{"formula": "SnInSr2", "sg": "Fm-3m", "case": "In_Sn^0 center, 32-atom host supercell", "xc": "hybrid DFT (HSE06)", "mean density of states in a window of roughly ±0.4 eV centred on EF [states/eV per atom]": 0.503}
{"formula": "HfY2P3", "sg": "I4/mmm", "case": "Hf_Y^0 center, 30-atom host supercell", "xc": "DFT-PBEsol", "mean density of states in a window of roughly ±0.4 eV centred on EF [states/eV per atom]": 0.290}
{"formula": "AlCrTaC", "sg": "P-6m2", "case": "Al_i^0 center, 32-atom host supercell", "xc": "hybrid DFT (HSE06)", "mean density of states in a window of roughly ±0.4 eV centred on EF [states/eV per atom]": 0.287, "spin polarisation in the vicinity of the Fermi level [%]": 6.76, "largest atomic spin magnetic moment [μB]": 2.063}
{"formula": "Bi2In6Ti15As", "sg": "Fmmm", "xc": "DFT-PBEsol", "mean density of states in a window of roughly ±0.4 eV centred on EF [states/eV per atom]": 0.916, "G_VRH [GPa]": 57.03, "Young's modulus (Voigt–Reuss–Hill average) [GPa]": 146.9, "highest Γ-point phonon frequency of the simulation cell [1/cm]": 265.9, "E_mix (ref. Ti5In2Bi and Ti5In2As, both I4/mmm) [meV/atom]": 7.171, "Poisson's ratio from the Hill-averaged bulk and shear moduli": 0.288}
{"formula": "SnPd3", "sg": "I4/mmm", "case": "H_i^0 center, 32-atom host supercell", "xc": "DFT-PBEsol", "mean density of states in a window of roughly ±0.4 eV centred on EF [states/eV per atom]": 0.377}
{"formula": "Al3Pt4ScCa2", "sg": "P-4m2", "xc": "DFT (r2SCAN)", "mean density of states in a window of roughly ±0.4 eV centred on EF [states/eV per atom]": 0.497}
{"formula": "V4Mo3", "sg": "R-3m", "case": "neutral V vacancy (site 2 of 2), 28-atom cell", "xc": "r2SCAN+D3(BJ)", "mean density of states in a window of roughly ±0.4 eV centred on EF [states/eV per atom]": 0.957}
{"formula": "Hf9Ti3Ga4N2", "sg": "I4mm", "xc": "DFT-PBEsol", "mean density of states in a window of roughly ±0.4 eV centred on EF [states/eV per atom]": 0.958, "E_mix (ref. Ti6Ga2N and Hf6Ga2N, both P4/mmm) [meV/atom]": 6.511}
{"formula": "Ni2InSn", "sg": "Pmm2", "xc": "MGGAC", "mean density of states in a window of roughly ±0.4 eV centred on EF [states/eV per atom]": 0.472}
{"formula": "In3Pd12W", "sg": "P4/mmm", "xc": "MS-B86bl", "mean density of states in a window of roughly ±0.4 eV centred on EF [states/eV per atom]": 0.531}
{"formula": "V2WNbS8", "sg": "Pmm2", "xc": "r2SCAN+D3(BJ)", "mean density of states in a window of roughly ±0.4 eV centred on EF [states/eV per atom]": 0.280, "spin polarisation in the vicinity of the Fermi level [%]": -33.58, "largest atomic spin magnetic moment [μB]": 1.302}
{"formula": "InPt5Ge", "sg": "P4/mmm", "case": "Ag_Pt center (12-fold site), 1 of 20 replaced", "xc": "SOGGA", "mean density of states in a window of roughly ±0.4 eV centred on EF [states/eV per atom]": 0.392}
{"formula": "Ni16AuPd3V4", "sg": "P-43m", "xc": "DFT-PBEsol", "remark": "doubtful: the average over energy may be far from the value at the Fermi level itself, and can even change the other way", "mean density of states in a window of roughly ±0.4 eV centred on EF [states/eV per atom]": 1.011}
{"formula": "InCu6Si", "sg": "Pmm2", "xc": "HISS", "mean density of states in a window of roughly ±0.4 eV centred on EF [states/eV per atom]": 0.216}
{"formula": "Ga4AgSr2Ge3", "sg": "C222", "case": "As_Ge center (4-fold site), 1 of 9 replaced", "xc": "SOGGA", "mean density of states in a window of roughly ±0.4 eV centred on EF [states/eV per atom]": 0.317}
{"formula": "WHfSi", "sg": "Pnma", "case": "Re_W center, 1 of 8 replaced", "xc": "HSE03", "mean density of states in a window of roughly ±0.4 eV centred on EF [states/eV per atom]": 0.370}